{"formula": "clean (110) surface of molybdenum", "case": "Cl atom (bonded to Si, and to Mo of the surface; one of 2 alike) of intact adsorbed SiMeCl3, coverage 0.89 × 10¹⁴ cm⁻²", "xc": "r2SCAN ΔSCF on r2SCAN+rVV10 geometries", "remark": "its lab check passed, but had no case like this; at best metastable, as a reacted form is lower", "core-level Cl 2p3/2 binding energy (from the Fermi level, calibrated to one measured line) [eV]": 200.68}
{"formula": "(-111)-oriented monoclinic HfO2 after surface hydroxylation (2.3 × 10¹⁴ terminal and 2.3 × 10¹⁴ bridging OH groups/cm²)", "case": "Cl atom (bonded to P, and to Hf of the surface; one of 2 alike) of intact adsorbed PCl3, coverage 0.76 × 10¹⁴ cm⁻²", "xc": "r2SCAN ΔSCF on r2SCAN+rVV10 geometries", "remark": "its lab check passed, but had no case like this; at best metastable, as a reacted form is lower", "core-level Cl 2p3/2 binding energy (from the vacuum level of the adsorbate-free surface, calibrated to one measured line) [eV]": 205.53}
{"formula": "bare θ-TaN(0001), ending in Ta", "case": "Cl atom (in Cl2Hf; bonded to Hf, and to Ta of the surface; one of 2 alike) of reacted HfCl4 (split into Cl2Hf (on Ta) and 2 × Cl (on Ta)), coverage 1.12 per nm²", "xc": "r2SCAN ΔSCF on r2SCAN+rVV10 geometries", "remark": "its lab check passed, but had no case like this; the surface is metastable, as it has a lower form; other products may be lower", "core-level Cl 2p3/2 binding energy (from the Fermi level, calibrated to one measured line) [eV]": 199.07}
{"formula": "bare W(110)", "case": "Cl atom (bonded to 3 W of the surface; one of 3 alike) of reacted NbCl5 (split into Cl2Nb (on W) and 3 × Cl (on W)), coverage 0.88 per nm²", "xc": "r2SCAN ΔSCF on r2SCAN+rVV10 geometries", "remark": "its lab check passed, but had no case like this; other products may be lower", "core-level Cl 2p3/2 binding energy (from the Fermi level, calibrated to one measured line) [eV]": 199.46}
{"formula": "clean TiN(100)", "case": "Cl atom (bonded to Ti of the surface; one of 2 alike) of reacted SOCl2 (split into OS (on Ti) and 2 × Cl (on Ti)), coverage 0.86 × 10¹⁴ cm⁻²", "xc": "r2SCAN ΔSCF on r2SCAN+rVV10 geometries", "remark": "its lab check passed, but had no case like this; other products may be lower", "core-level Cl 2p3/2 binding energy (from the Fermi level, calibrated to one measured line) [eV]": 197.82}
{"formula": "dimerized (100) surface of Si0.5Ge0.5 with (2×1) periodicity and one hydrogen atom adsorbed on each dimer atom", "case": "Cl atom (in BCl2; bonded to B; one of 2 alike) of the adsorbed product of the step Si-H* + BCl3 → Si-BCl2* + HCl, coverage 0.82 × 10¹⁴ cm⁻²", "xc": "HSE06 ΔSCF on r2SCAN+rVV10 geometries", "remark": "its lab check passed, but had no case like this; one random arrangement of the alloy; the product may have lower forms", "core-level Cl 2p3/2 binding energy (from the vacuum level of the adsorbate-free surface, calibrated to one measured line) [eV]": 204.64}
{"formula": "clean anatase TiO2(101)", "case": "Cl atom (bonded to Zr) of intact adsorbed ZrCl4, coverage 0.86 × 10¹⁴ cm⁻²", "xc": "HSE06 ΔSCF on r2SCAN+rVV10 geometries", "remark": "its lab check passed, but had no case like this", "core-level Cl 2p3/2 binding energy (from the vacuum level of the adsorbate-free surface, calibrated to one measured line) [eV]": 203.47}
{"formula": "hydroxylated α-Al2O3(0001) slab carrying 15.3 bridging OH groups per square nanometer of surface", "case": "Cl atom (bonded to Al; accepting an H bond from O; Cl-Al 2.19 Å; one of 3 alike) of intact adsorbed Al2Cl6, coverage 0.73 × 10¹⁴ cm⁻²", "xc": "r2SCAN ΔSCF on r2SCAN+rVV10 geometries", "remark": "its lab check passed, but had no case like this; partly dissociated, with a bond stretched by over 18%", "core-level Cl 2p3/2 binding energy (from the vacuum level of the adsorbate-free surface, calibrated to one measured line) [eV]": 202.15}
{"formula": "clean (111) surface of rhodium", "case": "Cl atom (in Cl3W; bonded to W, and to 2 Rh of the surface) of the adsorbed product of the step WCl4* → WCl3* + Cl* (earlier: WCl5 dissociates at its bond to Cl), coverage 1.01 × 10¹⁴ cm⁻²", "xc": "RPBE ΔSCF on r2SCAN+rVV10 geometries", "remark": "its lab check passed, but had no case like this; the product may have lower forms", "core-level Cl 2p3/2 binding energy (from the Fermi level, calibrated to one measured line) [eV]": 198.91}
{"formula": "fluorinated ZnO(10-10) surface of wurtzite, 11.9 F per nm²", "case": "Cl atom (bonded to 2 Zn of the surface) of reacted BCl3 (split into BCl2 (on O) and Cl (on Zn)), coverage 0.75 × 10¹⁴ cm⁻²", "xc": "HSE06 ΔSCF on r2SCAN+rVV10 geometries", "remark": "its lab check passed, but had no case like this; the surface is metastable, as it has a lower form; other products may be lower", "core-level Cl 2p3/2 binding energy (from the vacuum level of the adsorbate-free surface, calibrated to one measured line) [eV]": 205.85}
{"formula": "bare Ge(100), with buckled dimers (p(2×2))", "case": "Cl atom (bonded to Si; Cl-Si 2.04 Å; one of 4 alike) of intact adsorbed Si2Cl6, coverage 0.78 per nm²", "xc": "r2SCAN ΔSCF on r2SCAN+rVV10 geometries", "remark": "its lab check passed, but had no case like this; at best metastable, as a reacted form is lower", "core-level Cl 2p3/2 binding energy (from the vacuum level of the adsorbate-free surface, calibrated to one measured line) [eV]": 204.29}
{"formula": "OH-terminated α-cristobalite SiO2(101) bearing 4.9 single Si–OH groups per square nanometer", "case": "Cl atom (in C6H18ClGaSbSi2; bonded to Ga; accepting an H bond from O) of the adsorbed product of the step O-GaCl2* + Sb(SiMe3)3 → O-GaCl(Sb(SiMe3)2)* + SiMe3Cl (earlier: GaCl3 monomer binds at O-H and loses Cl as HCl), coverage 0.61 × 10¹⁴ cm⁻²", "xc": "r2SCAN ΔSCF on r2SCAN+rVV10 geometries", "remark": "its lab check passed, but had no case like this; the product may have lower forms; less sure, as electrons probably drifted into a level that the hole pulls down", "core-level Cl 2p3/2 binding energy (from the vacuum level of the adsorbate-free surface, calibrated to one measured line) [eV]": 204.54}
{"formula": "Si(100)-(2×1), with one Cl on each dimer atom", "case": "Cl atom (in Cl2Si; bonded to Si; one of 2 alike) of reacted SiCl2 (turned into Cl3Si (with Cl from the slab, on Si)), coverage 0.85 per nm²", "xc": "HSE06 ΔSCF on r2SCAN+rVV10 geometries", "remark": "its lab check passed, but had no case like this; other products may be lower", "core-level Cl 2p3/2 binding energy (from the vacuum level of the adsorbate-free surface, calibrated to one measured line) [eV]": 205.07}
{"formula": "β-Si3N4(10-10) surface with 4.5 NH2 and 4.5 NH groups per nm²", "case": "Cl atom (bonded to B; accepting 2 H bonds from N; one of 3 alike) of intact adsorbed BCl3, coverage 0.76 × 10¹⁴ cm⁻²", "xc": "PBEsol ΔSCF on r2SCAN+rVV10 geometries", "remark": "its lab check passed, but had no case like this", "core-level Cl 2p3/2 binding energy (from the vacuum level of the adsorbate-free surface, calibrated to one measured line) [eV]": 203.65}
{"formula": "hydroxylated β-Ga2O3(010) surface with 5.8 terminal and 5.8 bridging OH groups per nm²", "case": "Cl atom (in Cl3Ti; bonded to Ti; one of 2 alike) of the adsorbed product of the step O-H* + TiCl4 → O-TiCl3* + HCl, coverage 0.73 × 10¹⁴ cm⁻²", "xc": "HSE06 ΔSCF on r2SCAN+rVV10 geometries", "remark": "its lab check passed, but had no case like this; the product may have lower forms", "core-level Cl 2p3/2 binding energy (from the vacuum level of the adsorbate-free surface, calibrated to one measured line) [eV]": 203.66}
{"formula": "AlN(10-10), with one F on each top Al and one H on each top N", "case": "Cl atom (in ClH2Si; bonded to Si) of reacted SiH2Cl2 (split into ClFH2Si (with F from the slab, with no bond to the surface) and Cl (on Al)), coverage 1.08 × 10¹⁴ cm⁻²", "xc": "HSE06 ΔSCF on r2SCAN+rVV10 geometries", "remark": "its lab check passed, but had no case like this; other products may be lower", "core-level Cl 2p3/2 binding energy (from the vacuum level of the adsorbate-free surface, calibrated to one measured line) [eV]": 206.28}